FeSi (Pm-3m) / Meep, on r2SCAN / dense-line contrast of the mask: 99.0 % / mask's best-focus shift between two pitches: 10.6 nm
Hf3Zr (P63/mmc) / Meep, on r2SCAN / dense-line contrast of the mask: 92.8 % / mask's best-focus shift between two pitches: 10.4 nm
Mg<sub>5</sub>Pd<sub>2</sub>Ga<sub>5</sub> (No. 12) / Meep, on r2SCAN / dense-line contrast of the mask: 93.9 % / mask's best-focus shift between two pitches: 17.6 nm
Ba<sub>2</sub>Cu<sub>3</sub>Ge<sub>5</sub> (No. 72) / Meep, on r2SCAN / dense-line contrast of the mask: 92.7 % / mask's best-focus shift between two pitches: 11.1 nm
MoSi2-type Zr<sub>2</sub>Pd / Meep, on r2SCAN / dense-line contrast of the mask: 92.3 % / mask's best-focus shift between two pitches: 11.4 nm
SrLa<sub>3</sub>Te<sub>4</sub> (No. 65) / Meep, on r2SCAN / dense-line contrast of the mask: 95.4 % / mask's best-focus shift between two pitches: 6.8 nm
Ti3W (P21/m) / Meep, on r2SCAN / dense-line contrast of the mask: 92.6 % / mask's best-focus shift between two pitches: 14.8 nm
YAuSi (No. 194) / Meep, on r2SCAN / dense-line contrast of the mask: 93.4 % / mask's best-focus shift between two pitches: 9.4 nm
LaPtIn (No. 189) / Meep, on r2SCAN / dense-line contrast of the mask: 93.3 % / mask's best-focus shift between two pitches: 13.1 nm
Ba<sub>2</sub>NiOsO<sub>6</sub> (No. 164) / Meep, on r2SCAN / dense-line contrast of the mask: 100 % / mask's best-focus shift between two pitches: 15.3 nm
PtSc2O4 (I4/mmm) / Meep, on r2SCAN / dense-line contrast of the mask: 99.7 % / mask's best-focus shift between two pitches: 13.6 nm
Zr4GaGe7 (I-4m2) / Meep, on r2SCAN / dense-line contrast of the mask: 91.3 % / mask's best-focus shift between two pitches: 10.2 nm
layered perovskite Sr2MoO4 (I4/mmm) / Meep, on r2SCAN / dense-line contrast of the mask: 99.9 % / mask's best-focus shift between two pitches: 16.1 nm
Mn6FeCo5 (Immm) / Meep, on r2SCAN / dense-line contrast of the mask: 92.9 % / mask's best-focus shift between two pitches: 13.4 nm
body-centered cubic As / Meep, on r2SCAN / dense-line contrast of the mask: 92.2 % / mask's best-focus shift between two pitches: 16.0 nm
FeB-type MnB / Meep, on r2SCAN / dense-line contrast of the mask: 96.2 % / mask's best-focus shift between two pitches: 6.2 nm
Rh<sub>2</sub>Cu<sub>3</sub> (No. 166) / Meep, on r2SCAN+rVV10 / dense-line contrast of the mask: 93.6 % / mask's best-focus shift between two pitches: 13.2 nm
TaNb<sub>2</sub>Al (No. 65) / Meep, on r2SCAN / dense-line contrast of the mask: 91.6 % / mask's best-focus shift between two pitches: 10.7 nm
Ga<sub>2</sub>Sn<sub>3</sub>Bi<sub>2</sub> (No. 58) / Meep, on r2SCAN+rVV10 / dense-line contrast of the mask: 93.7 % / mask's best-focus shift between two pitches: 18.9 nm
Rb2OsO5 (I4mm) / Meep, on r2SCAN with the gap of HSE06 / dense-line contrast of the mask: 100 % / mask's best-focus shift between two pitches: 8.4 nm
Zr<sub>3</sub>AsTe<sub>3</sub> (No. 11) / Meep, on r2SCAN+rVV10 / dense-line contrast of the mask: 94.0 % / mask's best-focus shift between two pitches: 7.4 nm
CaNiIn3 (Pnma) / Meep, on r2SCAN / dense-line contrast of the mask: 93.2 % / mask's best-focus shift between two pitches: 15.7 nm
Zr<sub>2</sub>Te<sub>3</sub> (No. 148) / Meep, on r2SCAN / dense-line contrast of the mask: 95.6 % / mask's best-focus shift between two pitches: 6.5 nm
AsTe<sub>3</sub> (No. 166) / Meep, on r2SCAN+rVV10 / dense-line contrast of the mask: 99.9 % / mask's best-focus shift between two pitches: 17.0 nm
Y<sub>5</sub>Pd<sub>2</sub>In<sub>4</sub> (No. 55) / Meep, on r2SCAN / dense-line contrast of the mask: 93.1 % / mask's best-focus shift between two pitches: 12.3 nm
PrRhIn (No. 189) / Meep, on r2SCAN / dense-line contrast of the mask: 94.2 % / mask's best-focus shift between two pitches: 9.3 nm
Co<sub>5</sub>Ir<sub>2</sub> (No. 12) / Meep, on r2SCAN / dense-line contrast of the mask: 94.1 % / mask's best-focus shift between two pitches: 11.3 nm
MnPd4 (I4/m) / Meep, on r2SCAN / dense-line contrast of the mask: 94.1 % / mask's best-focus shift between two pitches: 14.4 nm
TbPdAs (No. 62) / Meep, on r2SCAN / dense-line contrast of the mask: 97.0 % / mask's best-focus shift between two pitches: 5.4 nm
ScO (No. 59) / Meep, on r2SCAN / dense-line contrast of the mask: 100 % / mask's best-focus shift between two pitches: 15.1 nm